{"formula": "Zr3PdPt2ZnAl2", "sg": "Amm2", "xc": "DFT (r2SCAN)", "elastic constant C11 [GPa]": 161, "elastic constant C12 [GPa]": 152, "elastic constant C13 [GPa]": 146, "elastic constant C22 [GPa]": 226, "elastic constant C23 [GPa]": 104, "elastic constant C33 [GPa]": 235}